When TaSnPt2Se8 in P2/m is calculated with vdW-DF-C09, the heat of formation is -0.39 eV atom⁻¹. We ran GGA-PBEsol on ThCo2Sn2 in P4/nmm, No. 129 (ISPIN = 1) and found that its cell parameter a is 4.353 angstrom, its lattice parameter c is 10.01 angstrom, its volumetric mass density is 10.28 g/cm^3 and its average nearest-neighbour interatomic distance is 2.634 angstrom. We ran DFT-LDA on Sc2Ge2Te5 in P3m1 (P3m1 order with 14% unlike pairs) (remark: doubtful: it includes the strain energy of another functional's geometry) and found that its energy relative to the P-3m1 ordering is -8.738 meV per atom. When cotunnite (PbCl2) in Pnma, No. 62 (+2.25% equibiaxial strain in (010), other strain components zero) is calculated with GGA-PBE (remark: doubtful), the conduction-band effective mass is 0.92 mₑ. We ran PET-OMAD-S (machine-learned potential) on In2GaAlN4 in P3m1, No. 156 (P3m1 configuration, 30% heteroatomic pairs) and found that its volume per atom is 13.2 Å3/atom. When GeSiN2O in Cc, No. 9 (under biaxial strain of +1% in the (100) plane) is calculated with PBE0@PBE, the computed minimum vertical band gap is 5.830 eV. We ran rev-vdW-DF2 on Sn3C2Ge in P3m1 and found that its computed bandgap energy is 0.00 eV. We ran r2SCAN meta-GGA on Ti3IrSi4 in Pm, No. 6 (under biaxial strain of -0.5% in the (001) plane) and found that its volume per atom is 14.3 Å3/atom.